DFT results

DFT (LDA) predicts that H<sub>6</sub>InGaN<sub>2</sub>F<sub>6</sub> (Cm, monoclinic) ((001) in-plane biaxial strain of +2%, no out-of-plane cell relaxation) has a mean electron mass of 0.57 m_e.

r2SCAN+rVV10 gives C<sub>18</sub>H<sub>8</sub>B<sub>2</sub>N<sub>4</sub>O<sub>4</sub> (P-1, triclinic) (external pressure of 1 GPa) (remark: doubtful) a mean electron mass of 2.20 m_e.

DFT (PBEsol) predicts that Ag<sub>2</sub>GeS<sub>2</sub>Te (Cmc2<sub>1</sub>, orthorhombic) has a mean electron mass of 0.07 m_e.

TASK predicts that NaSrRhF6 (P312, no. 149) ((0001) biaxial strain, ε = +2.4%) (remark: doubtful) has a mean electron mass of 6.86 m_e.

r2SCAN+D3(BJ) predicts that Zr<sub>3</sub>S<sub>2</sub>Se<sub>4</sub> (P3m1, trigonal) has a mean electron mass of 0.56 m_e.

hybrid DFT (HSE06) gives InKC<sub>2</sub>O<sub>6</sub> (R-3, rhombohedral) (remark: doubtful) a mean electron mass of 0.89 m_e.

vdW-DF-cx predicts that Sn<sub>2</sub>CaO<sub>5</sub> (C2/c, monoclinic) has a mean electron mass of 0.29 m_e.

GFN1-xTB (tight binding) predicts that brookite TiO<sub>2</sub> ((001) in-plane biaxial strain of +1.5%, no out-of-plane cell relaxation) (remark: doubtful) has a mean electron mass of 2.95 m_e. Experiment gives unstrained TiO2 (anatase, I41/amd) an electron mass of 1 m_e (single crystal).